compound	system	method	remark	result
hydroxylated bixbyite Y2O3(111) surface with 3.1 bridging OH groups per nm²	surface O atom (bonded to H and 2 Y; donating an H bond to O; 0.1 Å above the adsorbate-free surface's top heavy atom) beside reacted acetylacetone (enol) (split into C5H7O2 (on Y) and H (on O)), adsorbate coverage of 0.52 per nm²	r²SCAN+rVV10	other products may be lower	O-H bond distance 0.96 angstrom; O-Y bond length (min) 2.31 angstrom; longest O–Y bond length 2.34 angstrom; hydrogen-bond distance from the donated H to the O acceptor 1.96 angstrom
(0001) face of hexagonal-phase La2O3 after hydroxylation, with OH at an areal density of 10.0 nm⁻²	surface O atom (bonded to H and 2 La, and to Zr of the adsorbate; level with the adsorbate-free surface's top heavy atom; one of 2 alike) beside the adsorbed product of the step O-Zr(C5H5)(NMe2)2* + H2O → O-Zr(C5H5)(NMe2)(OH)* + HNMe2 (earlier: ZrCp(NMe2)3 binds at O-H and loses NMe2 as HNMe2), adsorbate coverage of 0.83 per nm²	r²SCAN+rVV10	one of several forms of this termination; the surface is metastable, as it has a lower form; the product may have lower forms	O-H bond distance 0.96 angstrom; O-La bond length (min) 2.59 angstrom; longest O–La bond length 2.80 angstrom; length of the O-Zr bond to the adsorbed species 2.32 angstrom
(0001) face of AlN with three quarters of its outermost aluminum atoms bound to OH and the remainder to H2O	surface O atom (bonded to H and Al, and to Hf of the adsorbate; donating an H bond to O; 0.1 Å above the adsorbate-free surface's top heavy atom) beside intact adsorbed Hf(NMe2)4, adsorbate coverage of 1.00 per nm²	r²SCAN+rVV10	the slab has an unscreened polarization field; the surface is metastable, as it has a lower form; at best metastable, as a reacted form is lower	O-H bond distance 1.00 angstrom; O-Al bond distance 1.80 angstrom; length of the O-Hf bond to the adsorbed species 2.41 angstrom; hydrogen-bond distance from the donated H to the O acceptor 1.71 angstrom